Al₃Co₂Cu in #139, +4.5% shear strain between [100] and [001] by mBEEF → DOS within ~0.4 eV of E_F 0.468 states/eV per atom
ordered Sb₀.₅P₃.₅Al₃ in #160 by PBEsol → DOS within ~0.4 eV of E_F 0.212 states/eV per atom
Ga₂Pd₉Hf in #123 by SCAN → DOS within ~0.4 eV of E_F 0.582 states/eV per atom
Cu₁₂NbTi₂ in #87, at 10 GPa by r2SCAN+SOC → DOS within ~0.4 eV of E_F 0.509 states/eV per atom